First-principles data

DFT-LDA predicts that an antiparallel PtS2 homobilayer with the stacking sequence AbC AcB (in-plane lattice strained +2% along both axes, site letters run upward, cations lowercase and anions uppercase) (remark: not checked against measurements) has an interlayer spacing between the facing atomic planes of 2.588 Å, an electrostatic potential step (vacuum above minus below) of 135.3 mV, an interlayer shear mode of rigid layers of 22.5 cm-1, an interlayer breathing mode of rigid layers of 35.6 cm-1 and a mean electrostatic potential at the upper layer's atoms minus the lower's of 125.9 mV. B3LYP-D4/C-PCM predicts that the second transition state in the aqueous cleavage of the Si-O bond of Si(OH)2F-OSiH3 (a cluster model of SiO2) by OH⁻ (1 further explicit water, etchant at 1 mol/L, associative path; at this point: Si-O breaks) has a Si-O distance (bond to the leaving group) of 2.431 Å and a magnitude of the imaginary frequency of 101 cm-1. HSE06-D3(BJ)//r2SCAN+rVV10 gives the etch step (*Ge)2GeF2 + HF(g) → (*Ge)GeF3 + *GeH (HF breaking the Ge-Ge back bond; once the site has reacted with 1 HF) on Ge(100)-(2×1), with one H on each dimer atom (1.28 nm² cell) (remark: its k-points omit Γ, so the gap may be too wide) a theoretical gap of the thin slab with its surface states (before the step) of 1.83 eV, a highest occupied level of the slab (before the step, relative to vacuum) of -5.45 eV, a lowest unoccupied level of the slab (before the step, relative to vacuum) of -3.62 eV, a theoretical gap of the thin slab with its surface states (at the transition state) of 1.71 eV and a theoretical gap of the thin slab with its surface states (with the products adsorbed) of 1.85 eV. rev-vdW-DF2 predicts that gaseous Rh(acac)3 (from the crystal with space group P21/c, 4 formula units per primitive cell, hypothetical packing copied from the Cr analogue) has a dipole moment of 0.01 D, a lowest harmonic wavenumber of 30 cm-1 and a mean Rh-O bond length of 2.003 Å. scalar-relativistic CCSD(T) predicts that the isolated neutral Sc–Nb diatomic system (lowest electronic state found, relative to the separated-atom limit) (remark: not checked against measurements; less sure, as one determinant describes the pair poorly) has an interaction energy (2 Å apart) of -1.314 eV. r2SCAN+rVV10 gives monoclinic (P21/c) ZrO2 with Ti on 6.25% of the cation sites (clamped to the polar phase's (001) plane at +2% biaxial strain, in its own lowest orientation, one quasi-random Zr30Ti2O64 cell) an effective coordination number of Ti of 5.4, a mean bond length of Ti of 1.990 Å, an effective coordination number of Zr of 6.7, a mean bond length of Zr of 2.137 Å, an effective coordination number of O of 3.4 and a mean bond length of O of 2.130 Å. LAK on r2SCAN geometries predicts that a Ga atom (neighbours O at 1.81, 1.84, 1.89, 2.01 and 2.34 Å; nearest metal Zn at 2.86 Å; 4.71 Å from the defect) at an O vacancy (charge +1; the missing O was bonded to 2 Ga and 1 Zn; nearest metals Ga at 1.4 Å, Ga at 1.8 Å, Zn at 2.6 Å, Ga at 3.5 Å and Zn at 3.6 Å) in a-GaZnO (Ga:Zn = 2:1) (remark: not checked against measurements; a learned potential made the glass; the isotropic part lacks core polarization; this form is never the stable one in HSE06) has an isotropic ⁶⁹Ga hyperfine coupling of 64.5 MHz, a principal ⁶⁹Ga hyperfine value (smallest in size) of 61.0 MHz, a principal ⁶⁹Ga hyperfine value (middle in size) of 61.1 MHz and a principal ⁶⁹Ga hyperfine value (largest in size) of 71.5 MHz. r2SCAN+rVV10 gives Sb on Sn's site beside a vacancy of S in free-standing monolayer 1T-SnS2 (remark: such values missed their lab check) a transition level above valence band (+2/+1) of -0.36 eV, a transition level below conduction band (+2/+1) of 2.31 eV, a transition level relative to the vacuum level (+2/+1) of -7.47 eV, a transition level above valence band (+1/0) of 1.45 eV, a transition level below conduction band (+1/0) of 0.51 eV and a transition level relative to the vacuum level (+1/0) of -5.67 eV. HSE06 (relaxed in HSE06) predicts that one extra H2O molecule (intact or dissociated into two OH groups) in low-density a-InGaZnO4 (5.53 g/cm³) (at a site beside a void where it rests at charge 0 as two hydroxyls, with O bonded to Zn at 1.96 Å, In at 2.22 Å, and O bonded to In at 2.23 Å, In at 2.23 Å, In at 2.57 Å, Fermi level at the conduction band minimum, against water vapour) (remark: a learned potential made the glass; not checked against measurements, and a related check on crystals missed; without dispersion; one site in one model; includes a lasting rearrangement of the glass) has a formation energy (charge 0) of -1.17 eV. rev-vdW-DF2 gives the reaction AlH(dmap)* → Al(dmap)* + H* on Al/Ni-terminated NiAl(110) (dmap: 1-dimethylamino-2-propoxide) (remark: this method missed its lab check) an activation barrier from the adsorbed reactant of 0.20 eV. transition-state theory on PBEsol predicts that one adsorbed molybdenum atom at a step with a triangular microfacet (B type) on the (111) surface of platinum (remark: the same calculation in r2SCAN+rVV10 missed its lab check on barriers; the adatom is metastable, as it's lower once it enters or rearranges the surface) has a rate per path of hopping along the step's foot (25 °C) of 3.6 s⁻¹, a rate per path of hopping along the step's foot (100 °C) of 880 s⁻¹, a rate per path of hopping along the step's foot (250 °C) of 460000 s⁻¹ and a rate per path of hopping along the step's foot (400 °C) of 1.5e+07 s⁻¹. r2SCAN+rVV10 gives Lu-doped wurtzite GaN with Lu on 8.33% of cation sites (film orientation (0001), -1% biaxial strain, Ga44Lu4N48 simulation cell, one quasi-random structure) a mean Bader charge of Ga of 1.66 e, a mean Bader charge of Lu of 1.95 e and a mean Bader charge of N of -1.68 e. DFT-LDA predicts that the antipolar Pbca phase of HfO2 with Ba substituted on 3.12% of the cation sites and 1.56% of the O sites vacant for charge compensation (epitaxial constraint: polar phase (001), biaxial strain -3%, orientation of lowest energy for this phase, 1 SQS, Hf31BaO63) (remark: not checked against measurements) has an energy relative to the polar Pca21 film of -91.2 meV per formula unit. ωB97X-D3(BJ) gives gaseous C6F5 (name: pentafluorophenyl radical) a shortest C-C bond length of 1.368 Å, a longest C-C bond length of 1.392 Å and a C-F bond length of 1.332 Å. HSE06 on r2SCAN geometries predicts that a Ga atom (neighbours O at 1.84, 1.84, 1.85 and 1.86 Å; nearest metal Ga at 3.09 Å; 4.5 Å from the defect) at an O vacancy holding one H (charge 0; as H on metal; the missing O was bonded to 3 Ga; nearest metals Ga at 1.8 Å, Ga at 2.0 Å, Ga at 2.2 Å, Ga at 3.2 Å and Ga at 3.3 Å) in amorphous Ga2O3 (remark: a learned potential made the glass; this form is never the stable one in HSE06) has a net s spin on the atom (in its PAW sphere) of 0.005 electrons, a net p spin on the atom (in its PAW sphere) of 0.004 electrons and a net d spin on the atom (in its PAW sphere) of 0.001 electrons. RPBE//rev-vdW-DF2 predicts that the reaction HCl* → Cl* + H* on Si-terminated CoSi2(111) precovered with 2.0 Co(Cp) per nm² (slab cell with a surface area of 1.49 nm²) (remark: the barrier may be too low, as DFT didn't follow the whole path) has an activation barrier from the adsorbed reactant of 0.10 eV and a reverse activation barrier from the separately adsorbed products of 1.01 eV.